Within AMSET (on r2SCAN's bands), HgTeO3 (mercury(II) tellurite) (P-1) is found to have an electron mobility in the cell of 7.9 cm²/(V s) and a μ_p in the cell of 3.5 cm²/(V s). a B2 Co1 Ta2(201) slab (P4/mbm) was studied in r²SCAN, where its surface energy σ equals 3.06 J m⁻². Within r²SCAN, the (011) surface of CuAlSnS4 (Imma) is found to have a surface energy σ of 0.54 J m⁻². Within r²SCAN, Fe1 Nb1 Si1 (Pnma) is found to have a ρ of 7.06 g/cm^3, an energy above the convex hull of competing phases of -54 meV atom⁻¹, a cohesive energy (E_coh) of 5.82 eV atom⁻¹ and a total density of states (TDOS) at E_F of 0.59 per eV per atom. MgB4 (magnesium tetraboride) (Pnma) was studied in PBEsol, where its formation energy per atom equals -0.14 eV atom⁻¹. When it is measured, the formation enthalpy is -105.1 kJ/mol, or -0.2179 eV/atom (298 K). Within r²SCAN, Al1 Ni2 Ta1 (Fm-3m) is found to have a magnetic moment per atom of 0.00 μB/atom. SiSeS (P21/c) was studied in vdW-DF3-opt2, where its mean atomic volume equals 24.5 Å3/atom. Within anisotropic Eliashberg theory in r2SCAN, Ir3Si2 (P-3m1) is found to have a superconducting transition temperature from anisotropic Eliashberg theory with the r2SCAN functional of 0.0 K. SrCaCl2F2 (P4/nmm) was studied in r²SCAN, where its theoretical bandgap energy equals 6.09 eV. Ir3 Mn1 (P63/mmc) was studied in r2SCAN+DMFT at 600 K with a fixed double counting, paramagnetic, where its DMFT spectral gap in the paramagnetic state equals 0.0 eV, its highest DMFT-calculated instantaneous local moment along the quantization axis equals 2.45 μB and its largest long-time local moment (z component, paramagnetic DMFT) equals 1.30 μB. B8 O1 (Cm) was studied in r²SCAN, where its mean atomic volume equals 7.4 Å3/atom. Cl2 I1 Si1 (C2/m) was studied in rev-vdW-DF2, where its ρ equals 2.73 g/cm^3 and its energy above the convex hull of competing phases equals 37 meV atom⁻¹.